{"compound": "Y3O4Cl", "space_group": "Cmcm", "method": "r2SCAN", "theoretical maximum bandgap in the neighbourhood of the Fermi energy [eV]": 4.849, "theoretical E_gap (HOMO-LUMO) [eV]": 4.849}
{"compound": "zinc-blende cadmium(II) sulfide", "space_group": "F-43m, no. 216", "method": "LDA", "remark": "doubtful", "mean electronic dielectric constant ε∞": 6.854, "static refractive index n(0) averaged over directions": 2.618, "experiment": "electronic permittivity 5.27 (zincblende), refractive index 2.5 (hawleyite, at 589 nm)"}
{"compound": "Hf2 Ir9 Nb1", "space_group": "P-3m1, no. 164", "method": "r2SCAN", "formation energy [eV per atom]": -0.80}
{"compound": "Fe7 Mn1", "space_group": "I4/mmm, no. 139", "system": "(1 0 0) face, film thickness 9.9 Å", "method": "BEEF-vdW", "WF [eV]": 4.98}